Simulation summary

An In atom (neighbours O at 2.04, 2.09, 2.09 and 2.52 Å; H at 1.75 Å; nearest metal Zn at 3.05 Å; 1.75 Å from the defect) at an O vacancy holding two H (charge 0; as two H on metals; the missing O was bonded to 1 In, 1 Ga and 1 Zn; nearest metals Ga at 2.0 Å, Zn at 2.2 Å, In at 2.2 Å, Ga at 3.0 Å and Zn at 3.7 Å) in low-density a-InGaZnO4 model with ρ = 4.75 g·cm⁻³ was studied in LAK ΔSCF on r2SCAN geometries (remark: not checked against measurements; a learned potential made the glass), where its core-level In 3d binding-energy shift (relative to its element's mean in the defect-free film) equals 0.11 eV.

An In atom (with a share of the trapped electrons; neighbours O at 2.10, 2.15 and 2.15 Å; nearest metal In at 2.74 Å; 2.76 Å from the defect) at interstitial H (charge -1; as a hydroxyl; nearest metals In at 2.6 Å, Zn at 2.6 Å, In at 2.7 Å, In at 2.8 Å and Zn at 2.9 Å) in amorphous multicomponent oxide with In, Ga and Zn cations in a mole ratio of 10:1:1 was studied in r2SCAN ΔSCF (remark: not checked against measurements; a learned potential made the glass; it may ionize in a larger cell; metals trap two of the electrons, and in HSE06 such forms are almost never as stable as charge +1; without the cell's charged background, about 0.2 eV higher per unit of positive charge), where its core-level In 3d binding-energy shift (relative to its element's mean in the defect-free film) equals -0.36 eV.

An In atom (with a share of the trapped electrons; neighbours O at 2.16, 2.17 and 2.32 Å; nearest metal In at 2.93 Å; 1.85 Å from the defect) at an O vacancy (charge 0; the missing O was bonded to 2 In and 1 Ga; nearest metals In at 1.8 Å, In at 2.3 Å, Ga at 3.0 Å, Ga at 3.1 Å and Ga at 3.3 Å) in amorphous In-Ga oxide (In:Ga = 1:1) was studied in r2SCAN ΔSCF (remark: not checked against measurements; a learned potential made the glass), where its core-level In 3d binding-energy shift (relative to its element's mean in the defect-free film) equals -0.46 eV.

An In atom (neighbours O at 2.13, 2.18, 2.24, 2.27 and 2.27 Å; H at 1.84 Å; nearest metal Zn at 2.85 Å; 1.84 Å from the defect) at interstitial H (charge -1; as H on metal; nearest metals In at 1.8 Å, Zn at 2.2 Å, Zn at 2.5 Å, Zn at 3.2 Å and In at 3.3 Å) in amorphous In-Ga-Zn oxide (In:Ga:Zn = 5:1:6) was studied in r2SCAN ΔSCF (remark: not checked against measurements; a learned potential made the glass; usually not the lowest form at this charge; without the cell's charged background, about 0.2 eV higher per unit of positive charge), where its core-level In 3d binding-energy shift (relative to its element's mean in the defect-free film) equals -0.53 eV.

Within HSE06 ΔSCF on r2SCAN geometries, an In atom (neighbours O at 2.12, 2.22, 2.23, 2.24 and 2.60 Å; H at 1.87 Å; nearest metal Zn at 3.36 Å; 1.87 Å from the defect) at interstitial H (charge -1; as H on metal; nearest metals In at 1.9 Å, In at 1.9 Å, Zn at 3.5 Å, Zn at 3.5 Å and In at 3.6 Å) in amorphous multicomponent oxide with In, Ga and Zn cations in a mole ratio of 4:2:3 (remark: not checked against measurements; a learned potential made the glass; usually not the lowest form at this charge; includes a lasting rearrangement of the glass; without the cell's charged background, about 0.2 eV higher per unit of positive charge) is found to have a core-level In 3d binding-energy shift (relative to its element's mean in the defect-free film) of 0.26 eV.

An In atom (with a share of the trapped electrons; neighbours O at 2.07, 2.17, 2.21 and 2.23 Å; nearest metal Zn at 3.04 Å; 1.83 Å from the defect) at an O vacancy holding one H (charge -1; as H on metal; the missing O was bonded to 1 Ga and 2 Zn; nearest metals In at 1.6 Å, In at 1.8 Å, Zn at 1.9 Å, Zn at 3.5 Å and In at 3.6 Å) in amorphous In-Ga-Zn oxide (In:Ga:Zn = 5:1:3) was studied in HSE06 ΔSCF on r2SCAN geometries (remark: not checked against measurements; a learned potential made the glass; it may ionize in a larger cell; metals trap two of the electrons, and in HSE06 such forms are almost never as stable as charge +1; without the cell's charged background, about 0.2 eV higher per unit of positive charge), where its core-level In 3d binding-energy shift (relative to its element's mean in the defect-free film) equals -0.59 eV.

Within r2SCAN ΔSCF, the metal atom (of those within 4 Å) whose 1s level changes most at interstitial H (charge +1) in am-In2O3 (remark: not checked against measurements; a learned potential made the glass; without the cell's charged background, about 0.2 eV higher per unit of positive charge; some sites aren't minima in HSE06; some sites include a lasting rearrangement of the glass) is found to have a core-level In 3d binding-energy shift (relative to its element's mean in the defect-free film, mean over 16 sites where that is In) of 0.27 eV, a core-level In 3d binding-energy shift (relative to its element's mean in the defect-free film, lowest of 16 sites where that is In) of -0.13 eV, a core-level In 3d binding-energy shift (relative to its element's mean in the defect-free film, highest of 16 sites where that is In) of 0.86 eV, a core-level In 3d binding-energy shift (relative to its element's mean in the defect-free film, mean over the 8 sites where it's bonded to 5 O) of 0.31 eV and a core-level In 3d binding-energy shift (relative to its element's mean in the defect-free film, mean over the 7 sites where it's bonded to 6 O) of 0.13 eV.

Within HSE06 ΔSCF, an In atom (bonded to 6 O at 2.07 to 2.46 Å; 3.1 Å from the defect's centre; 1.4 Å into the amorphous In3GaZn2O8 from the interface) at interstitial H (charge +1; 1.2 Å into the amorphous Al2O3 from the interface) in a stack of amorphous Al2O3/amorphous In3GaZn2O8 heterostructure (remark: atoms' shifts narrowly missed their lab check; one small model of the interface; includes a wider rearrangement of the stack) is found to have a core-level In 3d binding-energy shift (relative to the same atom without the defect) of 0.42 eV.